First-principles data

SrHfBi$_2$Sb$_4$ (P4/mmm), (001) biaxial strain, ε = +1% by r2SCAN => theoretical VBM–CBM gap 0.00 eV
NaAlPb (P4/nmm) by PW91 => theoretical VBM–CBM gap 0.00 eV
BiScO$_3$ (P3m1) by PBE0 => theoretical VBM–CBM gap 3.01 eV
TiNiSi$_4$ (F222) by LDA (VWN) => theoretical VBM–CBM gap 0.00 eV